DFT results

DFT-r2SCAN predicts that cubic YMgPt4 (F-43m, No. 216) has a colour CIELAB (L*) of 79, a colour CIELAB (a*) of -4, a colour CIELAB (b*) of -3 and a colour CIELAB (C*) of 5.
DFT-r2SCAN predicts that Ni5Ga6 (Immm) has a colour CIELAB (L*) of 75, a colour CIELAB (a*) of -4, a colour CIELAB (b*) of 9 and a colour CIELAB (C*) of 10.
DFT-r2SCAN gives tetragonal HfZrAuIn (P4mm, No. 99) a colour CIELAB (L*) of 73, a colour CIELAB (a*) of 3, a colour CIELAB (b*) of 1 and a colour CIELAB (C*) of 3.
DFT-r2SCAN predicts that tetragonal MgGa6Sn (P4/mmm, No. 123) has a colour CIELAB (L*) of 96, a colour CIELAB (a*) of 0.00, a colour CIELAB (b*) of 0.00 and a colour CIELAB (C*) of 0.00.
DFT-r2SCAN predicts that hexagonal Y3Mg3Rh2Au (P-62m, No. 189) has a colour CIELAB (L*) of 81, a colour CIELAB (a*) of -2, a colour CIELAB (b*) of 1 and a colour CIELAB (C*) of 2.
DFT-r2SCAN gives monoclinic Sr2ZrTaO6 (C2/m, No. 12) a colour CIELAB (L*) of 21, a colour CIELAB (a*) of -4, a colour CIELAB (b*) of -14 and a colour CIELAB (C*) of 15.
DFT-r2SCAN predicts that orthorhombic HfTi2Si (Cmcm, No. 63) has a colour CIELAB (L*) of 76, a colour CIELAB (a*) of 4, a colour CIELAB (b*) of 3 and a colour CIELAB (C*) of 5.
DFT-r2SCAN gives tetragonal ordered LaZn2Ga1.5Al0.5 (P-4m2, No. 115) a colour CIELAB (L*) of 80, a colour CIELAB (a*) of 0.00, a colour CIELAB (b*) of 1 and a colour CIELAB (C*) of 1.